Computed values

r2SCAN+U run on TiNiLu2O6 (space group R3) finished: net magnetic moment = 0.00 μB/atom
r2SCAN run on Cs2MgSn3O8 (space group R-3m) finished: bulk modulus = 70 GPa
r2SCAN run on UCsOCl4 (space group P4/mcc) finished: net magnetic moment = 0.00 μB/atom
r2SCAN run on MnWB (space group P-62m) finished: net magnetic moment = 0.11 μB/atom
r2SCAN run on CaEu2P2O8 (space group R-3m) finished: formation energy = -3.10 eV/atom
r2SCAN run on OsInMnO6 (space group P-42_1m) finished: formation energy = -1.55 eV/atom
r2SCAN run on LiSbS2 (space group R-3m) finished: volume = 20.4 Å³/atom
r2SCAN+U run on TiNaF4 (space group Fdd2) finished: density = 3.10 g/cm³, energy above competing phases = 39 meV/atom
r2SCAN run on InHo (space group Pm-3m) (remark: 4f levels left out) finished: calculated band gap = 0.00 eV
r2SCAN run on Ga9La4Ge (space group Amm2) finished: formation energy = -0.72 eV/atom
HSE06 run on AlRbGe2O6 (space group C2) finished: calculated least direct gap = 5.57 eV
r2SCAN run on Pt3ZnO4 (space group Cmmm), treated as non-magnetic finished: bulk modulus = 188 GPa